1. L12 ScPd3, r²SCAN geometry: LAK ballistic conductance per area (across the (001) plane) 0.514 ×10¹⁵ S/m², ballistic conductance per area (across the (110) plane) 0.552 ×10¹⁵ S/m², ballistic conductance per area (across the (111) plane) 0.583 ×10¹⁵ S/m²